SevenNet-l3i5 (machine-learned potential) gives tetragonal Cs2SnCl2I2(100) (I4/mmm, tetragonal) (film 13.8 angstroms in thickness) a surface energy of 0.1 J/m².

r2SCAN predicts that orthorhombic YLuSc2In2O (Cmcm, orthorhombic) has an energy of formation of -1.4 eV per atom.

r2SCAN-L gives trigonal RuNi (P3m1, trigonal) a density of states within about 0.4 eV of the Fermi level of 1.371 states/eV per atom.

r2SCAN+SOC predicts that orthorhombic MgPd2(001) (Pnma, orthorhombic) (film 4.1 angstroms in thickness) (remark: doubtful) has a density of states within about 0.2 eV of the Fermi level of 0.558 states/eV per atom.